Compound; Symmetry; Case; Functional; Remark; Result
Ba1 O6 Pb1 Zr2; Pm, no. 6; -; revTPSS; -; harmonic average of the effective mass of holes over crystal directions 0.663 m₀
KF; Fm-3m; at 2.5 GPa; DFT (PBEsol); doubtful; harmonic average of the effective mass of holes over crystal directions 2.456 m₀
ZnH2O2; -; sheet; PBEsol+D3(BJ); doubtful; harmonic average of the effective mass of holes over crystal directions 1.311 m₀
Mg2Zn2STe3; Pm; -0.8% biaxial strain in the (001) plane; PBE+D3(BJ); -; harmonic average of the effective mass of holes over crystal directions 0.298 m₀
Mg1 O4 Sc2; I4/mmm, no. 139; -; r2SCAN meta-GGA; -; harmonic average of the effective mass of holes over crystal directions 1.080 m₀
ZrSn3C4; P-43m; +0.5% uniaxial strain along [001]; DFT-LDA; doubtful; harmonic average of the effective mass of holes over crystal directions 0.709 m₀
Al4 S1 Se3; P3m1, no. 156; -; PBE+D3(BJ); -; "harmonic average of the effective mass of holes over crystal directions 0.466 m₀; isotropic shear modulus μ (Hill approximation) 18.70 GPa; polycrystalline Young's modulus (Hill) 46.84 GPa; elastic stiffness constant C11 96.87 GPa; elastic stiffness constant C12 25.85 GPa"
Ba2 O6 W1 Zn1; Fm-3m, no. 225; -2.4% uniaxial deformation along [110]; DFT (PBEsol); doubtful; harmonic average of the effective mass of holes over crystal directions 0.759 m₀
Ge1 N2 O1 Ti1; Cm, no. 8; sheared by +3% between the [001] and [010] axes; revPBE; -; harmonic average of the effective mass of holes over crystal directions 1.537 m₀
Al1 Cl8 Mg2 Tl1; Cmmm, no. 65; -; DFT (PBEsol); doubtful; harmonic average of the effective mass of holes over crystal directions 0.807 m₀
Hf1 O6 Sn1 Sr2; P4/mmm, no. 123; -; GLLB-SC; -; harmonic average of the effective mass of holes over crystal directions 1.477 m₀
Cd1 O3 Sn1; C2/m, no. 12; -; DFT (PBE); doubtful; harmonic average of the effective mass of holes over crystal directions 2.618 m₀
HfSi2O6; C222; -; r2SCAN meta-GGA; doubtful; harmonic average of the effective mass of holes over crystal directions 2.249 m₀
Ba1 O1 Pb1 S1; R3m, no. 160; -1% uniaxial deformation along [0001]; DFT (PBE); doubtful; harmonic average of the effective mass of holes over crystal directions 0.776 m₀
O4 Ta1 Y1; I-4m2, no. 119; -; r2SCAN meta-GGA; -; harmonic average of the effective mass of holes over crystal directions 2.829 m₀
Bi2 Ga1 In1 O6; P-6m2, no. 187; pressure: 6 GPa; mBJ; -; harmonic average of the effective mass of holes over crystal directions 1.516 m₀
As2 B4 In1 N3; Cm, no. 8; -; r2SCAN+D3(BJ); -; harmonic average of the effective mass of holes over crystal directions 0.530 m₀
KBiHf2O6; I-42m; -; DFT (PBEsol); -; harmonic average of the effective mass of holes over crystal directions 1.496 m₀
Al4 As3 Sb1; R3m, no. 160; pressure: 8 GPa; r2SCAN meta-GGA; -; harmonic average of the effective mass of holes over crystal directions 0.288 m₀
Al1 As3 Ga3 Sb1; Cm, no. 8; -; DFT (PBEsol); -; harmonic average of the effective mass of holes over crystal directions 0.081 m₀
SiGeN2O; P21; +2% biaxial strain in the (100) plane; GLLB-SC; doubtful; harmonic average of the effective mass of holes over crystal directions 7.673 m₀
Cs2FeCdSi6N6; Fm-3m; -; DFT (PBE); -; harmonic average of the effective mass of holes over crystal directions 0.893 m₀
GaAl2P3; P3m1; on the lattice of GaAl2As3; WC; -; harmonic average of the effective mass of holes over crystal directions 0.214 m₀
Ba1 O6 Sr1 Zr2; Amm2, no. 38; -1.2% uniaxial deformation along [001]; r2SCAN meta-GGA; doubtful; "harmonic average of the effective mass of holes over crystal directions 1.286 m₀; elastic strain energy 1.425 meV/atom; uniaxial stress (tension positive) -2.702 GPa"